formula & space group & system & method & volume [Å³/atom] \\
\hline
Sc3Pd4Sn & Im-3m & - & DFT-r2SCAN & 18 \\
monoclinic In₇Ga₅O₁₈ & Cm & - & DFT-r2SCAN & 13 \\
orthorhombic MgZnAlO₂(BO₃) & Pbam & - & DFT-r2SCAN & 9 \\
orthorhombic TmAgS₂ & Pnma & - & DFT-r2SCAN & 22 \\
Ho3YBe4Si4 & P-3m1 & - & DFT-r2SCAN & 17 \\
tetragonal Zr₃Ru₂In₂ & I4/mmm & nonmagnetic calculation & DFT-r2SCAN & 20 \\
tetragonal Ta₁₄Nb₄W₆GeS₃ & P4mm & - & DFT-PBEsol & 17 \\
tetragonal ScAl₂Ge & I4/mmm & - & DFT-r2SCAN & 17 \\